Calculated properties

| Compound | System | Theory | Remark | Result |
|---|---|---|---|---|
| H-terminated Si(001)-(2×1) except at the reaction site | reaction Si3H8(g) → Si2H5* + SiH3* (dissociative adsorption) at the two atoms of one dimer (bare Si and bare Si), 2.36 nm² surface cell | HSE06-D3(BJ)//r²SCAN+rVV10 | not checked against measurements | adsorption energy before reaction (negative if bound) -0.89 eV; ΔE$_{rxn}$ from the separated reactants to the product -3.04 eV |
| SiO$_2$(101) surface (α-cristobalite) bearing 4.9 OH/nm² as single silanols | reaction O-HfCl3* + HCOOH → O-HfCl2(O2CH)* + HCl (co-reactant's ligand exchange; following O-H* + HfCl4 → O-HfCl3* + HCl; the grafted Hf is bonded to one O and one OH of the surface), 1.63 nm² surface cell | ωB97M-V//r²SCAN+rVV10 | not checked against measurements | adsorption energy before reaction (negative if bound) -1.09 eV; reaction energy from separated reactants to separated products 0.06 eV; reaction energy at the most stable site found, from separated reactants to separated products -0.20 eV; product-complex energy relative to the separated reactants (products adsorbed, not yet desorbed) -0.07 eV; product desorption energy 0.13 eV |